r2SCAN shifted to the HSE06 gap run on SrZrN2 (P4/nmm) finished: refractive index at long wavelengths = 2.44, electronic permittivity = 5.96, refractive index at 589 nm = 2.63, birefringence at long wavelengths = 0.140, birefringence at 589 nm = 0.072, onset of direct absorption at 1 per μm = 2.31 eV
r2SCAN run on NiRu₄Ir (Amm2) finished: elastic constant (C44) = 181 GPa, elastic constant (C55) = 122 GPa, elastic constant (C66) = 135 GPa
r2SCAN run on Sc₆PdGa₂ (Immm) finished: mean Bader basin volume (Sc) = 15.5 Å³, mean Bader basin volume (Pd) = 38.8 Å³, mean Bader basin volume (Ga) = 28.5 Å³
r2SCAN run on ThCoSi₃ (I4mm) finished: states at the Fermi level per eV per atom of its element (Th 6d) = 0.30, states at the Fermi level per eV per atom of its element (Th 5f) = 0.24, states at the Fermi level per eV per atom of its element (Co 3d) = 0.35, states at the Fermi level per eV per atom of its element (Si 3p) = 0.15
r2SCAN + spin-orbit coupling run on BaZnBe2F8 (C2/m) finished: r2SCAN gap with the coupling = 6.74 eV
r2SCAN run on Cu₂NiS₃ (Cc) finished: states at the Fermi level per eV per atom of its element (Cu 3d) = 0.47, states at the Fermi level per eV per atom of its element (Ni 3d) = 0.80, states at the Fermi level per eV per atom of its element (S 3p) = 0.63
r2SCAN run on Sr₃Co₂Ga₃ (C2/m) finished: states at the Fermi level per eV per atom of its element (Sr 4d) = 0.32, states at the Fermi level per eV per atom of its element (Co 3d) = 1.00, states at the Fermi level per eV per atom of its element (Ga 4s) = 0.046, states at the Fermi level per eV per atom of its element (Ga 4p) = 0.56
r2SCAN+U run on Sr₂NbMoO₆ (P2₁/c) finished: electron density of states mass = 1.8 m_e, effective density of conduction states at 300 K = 6.2e+19 per cm³, distance to the next conduction band of its spin = 0.51 eV, hole mass = 2.3 m_e, hole density of states mass = 3.9 m_e, effective density of valence states at 300 K = 2e+20 per cm³
HSE06 run on GaTaOBr₄ (C2) finished: calculated least direct gap = 2.37 eV, calculated band gap with spin-orbit coupling = 1.90 eV, calculated least direct gap with spin-orbit coupling = 2.26 eV
HSE06 run on K₂TlNiF₆ (R3̄) finished: calculated least direct gap = 2.56 eV, calculated band gap with spin-orbit coupling = 1.91 eV
r2SCAN run on CsNaAu (I4/mmm) finished: absorption of a small sphere in water (400 to 700 nm) = 28 μm²/μm³, absorption of a small sphere in water (700 to 1350 nm) = 18 μm²/μm³
r2SCAN shifted to the HSE06 gap run on KZnRhF₆ (Imma) finished: refractive index at long wavelengths = 1.56, electronic permittivity = 2.44, refractive index at 589 nm = 1.59, birefringence at long wavelengths = 0.052, birefringence at 589 nm = 0.072, Abbe number = 30